Q: What does hybrid DFT (HSE06) give for wurtzite GaN with 25% Mg and 8.33% W on the cation sublattice (stress-free, one quasi-random Ga32Mg12W4N48 cell) (remark: not checked against measurements)?
A: The static k value perpendicular to the c-axis at fixed strain is 11.02 and the c-axis static dielectric constant, strain-clamped is 12.24.

Task: estimate the DFT (r2SCAN) result for the O–Pt complex (O(i)–Pt(Si)) in elemental silicon-I (charge 0) (remark: such values missed their lab check; one k-point can split like atoms by about 0.3 eV; the frozen core may make Si's shifts 10 to 20% too large).
Answer: initial-state Si 2p core-level shift (CLS) in binding energy vs. pristine bulk, mean over 2 atoms 3.9 Å from the defect centre 0.08 eV, Si 2p binding energy shift relative to defect-free bulk in the initial-state approximation (single atom 4.7 Å from the defect centre) -0.13 eV, Si 2p binding energy shift relative to defect-free bulk in the initial-state approximation (single atom 4.8 Å from the defect centre) -0.06 eV and Si 2p binding energy shift relative to defect-free bulk in the initial-state approximation (single atom 5.0 Å from the defect centre) 0.03 eV

Q: What does scalar-relativistic r2SCAN give for an isolated pair of neutral Sc and Pd atoms (lowest electronic state found)?
A: The excitation energy from the lowest to the next electron configuration found at 2 Å is 0.13 eV.

Q: What does r2SCAN+rVV10//rev-vdW-DF2 give for CH3CHO(ads) → CH3CO(ads) + H(ads) on the Ru(0001) surface (remark: not checked against measurements)?
A: The energy change of the surface reaction, each species adsorbed on its own is -0.62 eV.

Q: What does r2SCAN+rVV10 give for the reaction O-H* + SiCl4 → O-SiCl3* + HCl on methylated amorphous SiO2 with 2.8 Si-CH3/nm² and 1.4 OH/nm² (model of SiOCH) (1.45 nm² cell) (remark: not checked against measurements; one patch of a glass that a learned potential made; the slab may have a lower form)?
A: The reaction energy from the separated reactants to the adsorbed products is -0.77 eV, the overall reaction energy, separated reactants to separated products is -0.52 eV and the by-product desorption energy is 0.25 eV.

Q: What does DFT (r2SCAN) give for an O atom (bonded to 3 In and 1 Ga at 1.94 to 2.24 Å) in low-density non-crystalline InGaZnO4 (mass density 4.75 g/cm³) (defect-free, quenched sample 5) (remark: such values missed their lab check; a learned potential made the glass; the sign means little, as η is near 1)?
A: The ¹⁷O QCC (C_Q) is 2.33 MHz and the η (EFG) is 0.90.

Task: estimate the DFT (r2SCAN) result for Ni incorporated on the C sublattice (NiC) in ditantalum carbide (Ta2C) (space group P-3m1).
Answer: QTAIM atomic charge q(Ni) -1.44 e, magnetic moment on the Ni atom 0.0 μ_B, relaxation volume 9.1 Å^3 and nearest Ni–Ta separation 2.33 Å

Q: What does harmonic transition-state theory on optB88-vdW//rev-vdW-DF2 give for the dissociation of adsorbed HCl into adsorbed Cl and H on Ir(111) with 5.8 preadsorbed CO per nm² (1.03 nm² cell) (remark: the same calculation in rev-vdW-DF2 missed its lab check on clean surfaces' barriers)?
A: The log10 of the rate constant of the forward reaction in s⁻¹ at 200 °C is 10.9, the log10 of the rate constant of the forward reaction in s⁻¹ at 300 °C is 11.0, the log10 of the rate constant of the forward reaction in s⁻¹ at 400 °C is 11.0 and the log10 kb (s⁻¹ per site, unit coverages) at 300 °C is 5.1.

Task: estimate the HSE06 ΔSCF on r2SCAN+rVV10 geometries result for a Hf atom (in C2H11AlHfN3; bonded to 3 N, and to 4 N of the surface) of the adsorbed product of the step Hf-N-H* + AlMe3 → Hf-N-AlMe2* + CH4 (earlier: HfCl4 binds at N-H and loses Cl as HCl, then NH3 replaces the grafted group's Cl with NH2, releasing HCl (three times)) on (0001)-oriented β-Si3N4 with surface concentrations of 6.0 × 10¹⁴ NH2/cm² and 6.0 × 10¹⁴ NH/cm² (coverage 0.67 per nm²) (remark: its lab check passed, but had no case like this; its calibration, in a metal, may not carry over; the product may have lower forms; less sure for a transition metal in a compound).
Answer: Hf 4f7/2 binding energy (referenced to the vacuum level of the adsorbate-free surface, calibrated to one measured line) 19.05 eV

Task: estimate the a mean-field microkinetic model on rev-vdW-DF2 (worse than guessing on published processes) result for thermal atomic layer deposition of molybdenum on Mo(321) with MoCp(CO)2(NO) as the precursor and O2 as the co-reactant (doses: 10 Pa for 2 s then 100 Pa for 10 s, with 5 s purges) (remark: this model missed its lab check; every site acts as a step edge in the model; the model has no sink for the precursor's carbon, so any that stays limits growth; saturation is unsure, as dense layers rebuild the surface; self-limited growth).
Answer: net number of Mo atoms deposited per unit area per cycle at 300 °C 4.7 atoms/nm² and net number of Mo atoms deposited per unit area per cycle at 400 °C 4.8 atoms/nm²

Q: What does scalar-relativistic r2SCAN give for an isolated neutral Zr–Zr atom pair (lowest electronic state found, relative to the separate atoms) (remark: not checked against measurements; the basis may hold a barely bound electron too tightly)?
A: The interaction energy at a separation of 0.35 Å is 6593.6 eV.

Task: estimate the scalar-relativistic r2SCAN result for the isolated neutral Na–Zn diatomic system (lowest electronic state found).
Answer: excitation energy from the lowest to the next electron configuration found at 1.8 Å 0.19 eV, excitation energy from the lowest to the next electron configuration found at 2 Å 0.37 eV, excitation energy from the lowest to the next electron configuration found at 2.2 Å 0.56 eV, excitation energy from the lowest to the next electron configuration found at 2.4 Å 0.74 eV and excitation energy from the lowest to the next electron configuration found at 2.6 Å 0.91 eV

Task: estimate the LAK + Boltzmann transport result for face-centered cubic Rh(111) with randomly deposited, annealed Cl at an areal density of 4.0 atoms/nm² (mean of 2 samples, 100 Å² surface cell) (remark: the same calculation in r2SCAN missed its lab check).
Answer: 1 - p (0 for a specular surface) 0.918 and (ρ_film − ρ0)·t/2 for a thick film with two identical surfaces 4.75 μΩ cm nm

Q: What does PBE0-D3(BJ)//ωB97X-D3(BJ) give for the gas-phase reaction of P(SiH3) with a free electron to produce P and the SiH3⁻ anion (remark: not checked against measurements)?
A: The thermochemical threshold at 0 K is 1.38 eV.

Q: What does DFT-PBEsol give for w-AlN:Sc with Sc at 25% of cation sites ((0001) film at -1% biaxial strain, one quasi-random Al36Sc12N48 cell) (remark: not checked against measurements)?
A: The vL along c at constant D is 9.24 km/s.

Q: What does r2SCAN+rVV10 give for tetrakis(tert-butoxo)hafnium adsorbed on a full inhibitor layer of acetic acid (bound by AcOH + OH* → C2H3O2* + H2O; 6.7 per nm²) on amorphous HfO2 with 6.7 OH per nm² (1.19 nm² cell) (remark: crowded by its periodic images; one patch of a glass that a learned potential made)?
A: The d(Hf_mol···O_inh), shortest is 2.36 Å, the height of the precursor Hf atom above the topmost heavy atom of the undisturbed layer is 1.8 Å and the sum of the Bader net atomic charges over the adsorbed molecule is -0.01 e.

Q: What does scalar-relativistic LDA give for the isolated neutral Sc–Ba diatomic system (lowest electronic state found, classical scattering by the repulsive part of the potential, by centre-of-mass energy) (remark: not checked against measurements)?
A: The σm at 100 eV is 4.81 Å², the σm at 300 eV is 2.90 Å², the σm at 1000 eV is 1.47 Å² and the σm at 3000 eV is 0.751 Å².

Task: estimate the hybrid DFT (HSE06) result for an interstitial O atom (O(i)) in wurtzite gallium(III) nitride (space group P63mc) (in its lowest form at each charge) (remark: not checked against measurements).
Answer: ΔE^f (q = 0, hydrostatic, ΔV/V0 = -1.5%) 198 meV, ΔE^f (q = 0, hydrostatic, ΔV/V0 = +1.5%) -192 meV, change in defect formation energy at -2% biaxial strain in the (001) plane for charge state 0 159 meV, change in defect formation energy at +2% biaxial strain in the (001) plane for charge state 0 -419 meV, formation energy at -1% strain under [100] uniaxial stress relative to the unstrained crystal, charge state 0, energetically most favourable orientation -1 meV and formation energy at +1% strain under [100] uniaxial stress relative to the unstrained crystal, charge state 0, energetically most favourable orientation -70 meV

Task: estimate the DFT (r2SCAN) result for the O–C complex (O(i)–C(Al)) in sapphire (aluminium oxide) (charge -1, C1 symmetry, local vibrational mode: the 2nd highest of 3, mainly a stretch of O-C) (remark: its lab check passed, but had no case like this).
Answer: harmonic isotope shift ν(¹³C) − ν(¹²C) for substitution of the defect C atom -25.1 cm⁻¹, isotopic shift in harmonic frequency when the defect's ¹⁶O is replaced by ¹⁸O -3.1 cm⁻¹ and harmonic wavenumber shift Δν for ¹⁸O-for-¹⁶O substitution at one oxygen atom 1.34 Å from the defect's carbon -21.5 cm⁻¹

Task: estimate the r2SCAN+rVV10//rev-vdW-DF2 result for the reaction NH3* + F* → NH2* + HF* on Cu(111) (remark: not checked against measurements).
Answer: energy change of the surface reaction, each species adsorbed on its own 0.98 eV